Computed values

- an O vacancy in amorphous InGaZnO4 of low density (5.24 g/cm³), mean over 3 sites with 2 In + 2 Zn around the O site: hybrid DFT (HSE06) (remark: a learned potential made the glass; not checked against measurements; the RPA puts such levels lower in energy) (2+/0) level's depth below the conduction band minimum 0.33 eV, position of the +2/0 charge-state transition below the conduction band bottom, once each charge state has taken any downhill hop 0.02 eV, ε(+2/0) below the CBM, with both charge states at the same site 0.33 eV